Simulation summary

r²SCAN gives Ag2 In1 Mg1 (space group Fm3̄m, No. 225) a density of states within about 0.4 eV of the Fermi level of 0.222 states/eV per atom. optB88-vdW gives Si1 Ta1 V1 (space group P6̄2m, No. 189) a density of states within about 0.4 eV of the Fermi level of 0.845 states/eV per atom, a spin polarisation near the Fermi level of -10.48 % and a largest spin moment on one atom of 0.697 μB. r²SCAN gives P_O (2-fold site) in Hg1 O6 Pd1 Rh2 (space group Cmmm, No. 65) (site fraction 1/18) a density of states within about 0.4 eV of the Fermi level of 0.619 states/eV per atom. GGA-PBEsol predicts that Sn substituting for As in Na2RaAs2 (space group I4/mmm) (1 in 18) has a density of states within about 0.4 eV of the Fermi level of 0.289 states/eV per atom. GGA-PBEsol gives Hg_Au in Au3 In4 (space group I4̄3d, No. 220) (site fraction 1/12) a density of states within about 0.4 eV of the Fermi level of 0.320 states/eV per atom. r²SCAN+D3(BJ) gives Br2 Cl9 Ru4 Se1 (space group Cm, No. 8) (near pair) a density of states within about 0.4 eV of the Fermi level of 0.582 states/eV per atom. GGA-PBEsol predicts that Oᵢ (q = 0) in Co3 Ti5 (space group P6₃/mcm, No. 193) (32-site supercell) has a density of states within about 0.4 eV of the Fermi level of 1.091 states/eV per atom. HISS predicts that Ga_In (site 2 of 3) in In5 La3 (space group Cmcm, No. 63) (x_Ga = 10%) has a density of states within about 0.4 eV of the Fermi level of 0.554 states/eV per atom. r²SCAN+SOC gives MgIrP (space group Pnma) a density of states within about 0.4 eV of the Fermi level of 0.293 states/eV per atom. vdW-DF3-opt2 gives Ag1 Al1 Au4 Zn2 (space group R3̄m, No. 166) a density of states within about 0.4 eV of the Fermi level of 0.270 states/eV per atom. MS-B86bl predicts that a neutral S vacancy (next to 1 Fe and 3 Ni) in FeCoNi4S8 (space group I-4m2) (28-atom cell) (remark: doubtful) has a density of states within about 0.4 eV of the Fermi level of 0.463 states/eV per atom, a spin polarisation near the Fermi level of -41.25 %, a net spin moment of the cell of 5.029 μB and a largest spin moment on one atom of 2.974 μB. GGA-PBEsol gives Pt_Ag in Ag1 Al4 Cu3 La2 (space group P4̄m2, No. 115) (site fraction 1/4) a density of states within about 0.4 eV of the Fermi level of 0.653 states/eV per atom. r²SCAN gives Au2 Ca9 Mg9 Pd16 Si18 (space group P1, No. 1) (middle pair) a density of states within about 0.4 eV of the Fermi level of 0.389 states/eV per atom. GGA-PBEsol gives Fe3 Sn1 Ta2 (space group P6₃/mmc, No. 194) a density of states within about 0.4 eV of the Fermi level of 1.005 states/eV per atom, a spin polarisation near the Fermi level of 3.10 % and a largest spin moment on one atom of 1.571 μB. HISS predicts that Cu1 Ir1 Mg3 Y3 Zn1 (space group P3, No. 143) has a density of states within about 0.4 eV of the Fermi level of 0.644 states/eV per atom. HSE gives V_Cu (q = 0) (site 5 of 5) in Cu10 In1 La1 (space group Pmmm, No. 47) (24-site supercell) a density of states within about 0.4 eV of the Fermi level of 0.325 states/eV per atom. BEEF-vdW predicts that Au4InSnSb2 (space group Fmmm) has a density of states within about 0.4 eV of the Fermi level of 0.440 states/eV per atom. GGA-PBEsol predicts that Sn_Sb in Au4 Ba2 Ga3 Sb1 (space group P4̄m2, No. 115) (site fraction 1/4) has a density of states within about 0.4 eV of the Fermi level of 0.493 states/eV per atom. r²SCAN+D3(BJ)-ATM+SOC predicts that V_Mo (q = 0) in C1 Mo1 N4 Nb4 (space group P3m1, No. 156) (40-site supercell) has a density of states within about 0.4 eV of the Fermi level of 0.282 states/eV per atom. HSE06+D3(BJ) predicts that As substituting for S (site 4 of 4) in TaW3S8 (space group Imm2) (1 in 16) has a density of states within about 0.4 eV of the Fermi level of 0.189 states/eV per atom. HSEsol predicts that Au_Sn (q = 0) in Au1 Cu4 Sn1 (space group F4̄3m, No. 216) (24-site supercell) has a density of states within about 0.4 eV of the Fermi level of 0.285 states/eV per atom. r²SCAN gives Ir1 Ni2 Zn3 Zr3 (space group P6̄2m, No. 189) a density of states within about 0.4 eV of the Fermi level of 0.673 states/eV per atom. optB88-vdW gives Pd_Ru in Ru1 Ti2 W1 (space group P4/mmm, No. 123) (x_Pd = 25%) a density of states within about 0.4 eV of the Fermi level of 0.824 states/eV per atom. r²SCAN predicts that a vanadium atom occupying an indium lattice site in In1 Ni3 (space group P6₃/mmc, No. 194) (site fraction 1/6) (remark: doubtful: the average over energy may be far from the value at the Fermi level itself, and can even change the other way) has a density of states within about 0.4 eV of the Fermi level of 0.922 states/eV per atom. r²SCAN predicts that Cd_Ga (2-fold site) in Ga4 Ni1 Sc1 (space group P2₁/m, No. 11) (site fraction 1/16) has a density of states within about 0.4 eV of the Fermi level of 0.293 states/eV per atom. vdW-DF gives Sn substituting for Mg (next to 10 Mg and 2 Ni) in Mg5Ni (space group P-62m) (1 in 30) a density of states within about 0.4 eV of the Fermi level of 0.405 states/eV per atom. HISS predicts that Ga_Si (site 5 of 6) in Si8 Ti3 V1 (space group C2, No. 5) (site fraction 1/24) has a density of states within about 0.4 eV of the Fermi level of 0.198 states/eV per atom. GGA-PBEsol gives V3Se2S2 (space group Cm) a density of states within about 0.4 eV of the Fermi level of 0.604 states/eV per atom, a spin polarisation near the Fermi level of 12.98 %, a largest spin moment on one atom of 1.389 μB and an energy of mixing from V3Se4 and V3S4 in the C2/m structure of 8.879 meV/atom. LDA gives Li_Ag in Ag1 Cu3 (space group R3̄m, No. 166) (x_Li = 12.5%) a density of states within about 0.4 eV of the Fermi level of 0.267 states/eV per atom. r²SCAN predicts that Au1 Cu6 In1 (space group P6̄m2, No. 187) has a density of states within about 0.4 eV of the Fermi level of 0.257 states/eV per atom. r²SCAN+D3(BJ)-ATM gives a nanosheet of Mo1 Se8 Ti2 Zr1 a density of states within about 0.4 eV of the Fermi level of 0.271 states/eV per atom, a spin polarisation near the Fermi level of 53.35 % and a largest spin moment on one atom of 1.639 μB. GGA-PBEsol predicts that La_Ga (q = 0) in Ga3 La1 (space group P6₃/mmc, No. 194) (24-site supercell) has a density of states within about 0.4 eV of the Fermi level of 0.410 states/eV per atom.